Within TASK, a-Y₂O₃/a-SiO₂ interface with a nearby oxygen vacancy (within a-Y₂O₃, 5.3 Å beyond interface 1, first shell of 3 Y) (remark: one site in one model; shallow levels aren't counted; a lower structure may be missing) is found to have a lowest-formation-energy charge state with the Fermi level at the valence band edge of amorphous Y₂O₃ of 2 e and an equilibrium defect charge in the n-type limit, E_F = E_C of amorphous Y₂O₃ of 0.00 e.